1. Er$_5$Co$_2$Te$_2$ in Cmcm: r2SCAN meta-GGA volume 24.0 Å³/atom
2. Zn$_{17}$Ga$_2$ in R$\bar{3}$m: r2SCAN meta-GGA volume 15.6 Å³/atom